Computed values

crystal, system, method, remark, result
clean (0001) facet of Ru, "reaction Ru(tmm)(CO)3 → Ru(tmm)(CO)2* + CO* (Ru(tmm)(CO)3 = tricarbonyl(trimethylenemethane)ruthenium) at a full inhibitor layer of phenylphosphonic acid (bound by PhPO3H2 → PC6H6O3* + ½ H2; 1.9 per nm²), in-plane cell area 1.57 nm²", rev-vdW-DF2//r2SCAN+rVV10, "not checked against measurements; the inhibitors move aside, over an unknown barrier", reaction energy (from the separated reactants to the adsorbed products) -0.58 eV
clean (110) facet of W, "reaction [C4H7O]* + MoF6 → F* + [C4H7O]MoF5* at a full inhibitor layer of butanal (bound by butanal → C4H7O* + ½ H2; 4.0 per nm²), in-plane cell area 1.48 nm²", rev-vdW-DF2//r2SCAN+rVV10, not checked against measurements, reaction energy (from the separated reactants to the adsorbed products) -1.04 eV
amorphous HfO2 with an OH density of 6.7 nm⁻² and an adsorbed O-Ru(dmpd)* left by O-H* + Ru(dmpd)2 with loss of Hdmpd, "reaction Ru(dmpd)* + H2 → RuH* + Hdmpd, in-plane cell area 1.19 nm²", r2SCAN+rVV10, not checked against measurements; a structure isn't fully relaxed; one patch of a glass that a learned potential made; the precursor's own reaction is doubtful; the reference surface relaxed to a lower form, reaction energy (from the separated reactants to the separated products) 3.37 eV; desorption energy of the gaseous product 3.59 eV
"Mo(110), with half a layer of O in threefold hollows (2×1)", "reaction MoO2Cl2 → MoOCl2* + O*, 1.12 nm² cell", rev-vdW-DF2//r2SCAN+rVV10, not checked against measurements, reaction energy (from the separated reactants to the adsorbed products) -2.25 eV
clean (100)-oriented TiN surface, "reaction WCl5 → WCl4* + Cl* at a full inhibitor layer of bis(dimethylamino)dimethylsilane (bound by SiMe2(NMe2)2 → SiC4H12N* + C2H6N*; 1.1 per nm²), in-plane cell area 1.78 nm²", optB88-vdW//r2SCAN+rVV10, not checked against measurements; its electronic state is in doubt, reaction energy (from the separated reactants to the adsorbed products) -2.12 eV
amorphous SiO2 surface bearing 4.1 OH groups per nm², "reaction O-[C3H9Si]* + Cu(dmap)2 → O-Cu(dmap)* + [C3H9Si]dmap (Cu(dmap)2 = bis(1-dimethylamino-2-propoxo)copper) at a full inhibitor layer of (dimethylamino)trimethylsilane (bound by SiMe3(NMe2) + H* → SiC3H9* + C2H7N; 2.8 per nm²), in-plane cell area 1.45 nm²", rev-vdW-DF2//r2SCAN+rVV10, not checked against measurements; one patch of a glass that a learned potential made; the slab has a lower form, reaction energy (from the separated reactants to the adsorbed products) 0.11 eV; reaction energy (from the separated reactants to the separated products) 0.15 eV
hydroxyl-covered hexagonal La2O3(0001) (OH coverage 10.0 nm⁻²), "reaction [C4H9S]* + MoCl5 → Cl* + [C4H9S]MoCl4 at a full inhibitor layer of butanethiol (bound by BuSH + OH* → C4H9S* + H2O; 5.8 per nm²), less one molecule per cell,, in-plane cell area 1.20 nm²", HSE06-D3(BJ)//r2SCAN+rVV10, "not checked against measurements; other bonds change too; the slab has a lower form; the surface has many forms, and lower ones may exist", reaction energy (from the separated reactants to the separated products) -0.63 eV
clean (111) facet of Pt, "reaction C4H7O* + H2 → butanal + H* at a full inhibitor layer of butanal (bound by butanal → C4H7O* + ½ H2; 5.4 per nm²), in-plane cell area 1.67 nm²", rev-vdW-DF2//r2SCAN+rVV10, r2SCAN+rVV10 missed its lab check on layers' densities and losses, reaction energy (from the separated reactants to the separated products) 0.47 eV
"bare cubic TaN(100), distorted", "reaction [C4H9O3P]H* + HfCl4 → [C4H9O3P]HfCl3* + HCl at a full inhibitor layer of butylphosphonic acid (bound by BuPO3H2 → PC4H10O3* + ½ H2; 5.2 per nm²), less one molecule per cell,, in-plane cell area 1.54 nm²", optB88-vdW//r2SCAN+rVV10, not checked against measurements; its electronic state is in doubt; the ideal slab's distortion is peculiar to this cell; the reference layer relaxed to a lower form, reaction energy (from the separated reactants to the separated products) 0.52 eV
bare Cu(111), "reaction [C5H7O2]* + Ru(chd)(CO)3 → [C5H7O2]Ru(chd)(CO)2* + CO (Ru(chd)(CO)3 = tricarbonyl(1,3-cyclohexadiene)ruthenium) at a full inhibitor layer of acetylacetone (enol) (bound by Hacac → C5H7O2* + ½ H2; 2.7 per nm²), less one molecule per cell,, 1.48 nm² cell", rev-vdW-DF2//r2SCAN+rVV10, not checked against measurements, reaction energy (from the separated reactants to the adsorbed products) 0.18 eV; reaction energy (from the separated reactants to the separated products) 0.85 eV
"model native oxide of Mo: a-MoO3, 4.1 OH nm⁻²", "reaction [C5H4N]H* + HfCl4 → [C5H4N]HfCl3* + HCl at a full inhibitor layer of pyridine (bound by pyridine → C5H4N* + H*; 2.0 per nm²), in-plane cell area 1.46 nm²", optB88-vdW//r2SCAN+rVV10, not checked against measurements; a structure isn't fully relaxed; one patch of a glass that a learned potential made, reaction energy (from the separated reactants to the separated products) -0.23 eV
"Si(100)-(2×1), with one H on each dimer atom", "reaction Ru(acac)2(CO)2 → Ru(acac)(CO)2* + acac* (opening one of the surface's Si-Si bonds; Ru(acac)2(CO)2 = bis(acetylacetonato)dicarbonylruthenium), 2.36 nm² cell", optB88-vdW//r2SCAN+rVV10, not checked against measurements; other bonds change too, reaction energy (from the separated reactants to the adsorbed products) 0.11 eV
amorphous Al2O3 surface with an OH density of 7.2 nm⁻² and chemisorbed O-Mo(PhEt)(PhEt·H)* formed when Mo(PhEt)2 reacts at O-H* with H transferred to one ethylbenzene ligand, "reaction Mo(PhEt)(PhEt·H)* + H2 → MoH(PhEt)* + PhEt·H2, in-plane cell area 2.22 nm²", r2SCAN+rVV10, not checked against measurements; one patch of a glass that a learned potential made; the slab has a lower form, reaction energy (from the separated reactants to the adsorbed products) 0.59 eV; reaction energy (from the separated reactants to the separated products) 1.83 eV; desorption energy of the gaseous product 1.24 eV
"Si0.5Ge0.5(100), with OH on each dimer's Si and H on its Ge, on alternate sides of the row", "reaction MoO2Cl2 → MoOCl2(H)* + O* (in which the surface's Si-Ge bond parts, with what it took from the surface in brackets) at a full inhibitor layer of (dimethylamino)trimethylsilane (bound by SiMe3(NMe2) + H* → SiC3H9* + C2H7N; 3.3 per nm²), less one molecule per cell,, 1.22 nm² cell", HSE06-D3(BJ)//r2SCAN+rVV10, not checked against measurements; one random arrangement of the alloy; other bonds change too, reaction energy (from the separated reactants to the adsorbed products) -1.36 eV
bare C54-TiSi2(001), "reaction C4H10O3P* + H2 → BuPO3H2 + H* at a full inhibitor layer of butylphosphonic acid (bound by BuPO3H2 → PC4H10O3* + H*; 3.8 per nm²), 1.57 nm² cell", r2SCAN+rVV10, this method missed its lab check on layers' densities and losses; the slab has a lower form, "reaction energy (from the separated reactants to the adsorbed products) 0.68 eV; reaction energy (from the separated reactants to the separated products) 3.71 eV; reaction energy (from the separated reactants to the separated products, with the surface annealed) 3.11 eV; desorption energy of the gaseous product 3.04 eV"
amorphous Si3N4 functionalized with fluorine at 4.3 atoms/nm² and NH at 4.3 groups/nm², "reaction Hf(NEtMe)4 → Hf(NEtMe)3* + NEtMe* (opening one of the surface's Si-N bonds; Hf(NEtMe)4 = tetrakis(ethylmethylamido)hafnium), in-plane cell area 1.16 nm²", ωB97M-V//r2SCAN+rVV10, not checked against measurements; its edge-sharing tetrahedra may be unusually reactive; one patch of a glass that a learned potential made; the slab has a lower form, reaction energy (from the separated reactants to the adsorbed products) -1.63 eV